Computed values

- BN (F-43m), Zn on B's site, charge +1, spin 1, about C3v symmetry, nucleus: B with 4 N at 1.56 to 1.57 Å, 2.8 Å from the atom with the most spin, mean of 3 alike: hybrid DFT (HSE06) (remark: in a test radical the isotropic part was over 25% off the all-electron value) isotropic ¹¹B hyperfine coupling constant -2.00 MHz, b(¹¹B) (A∥ = a + 2b) 0.26 MHz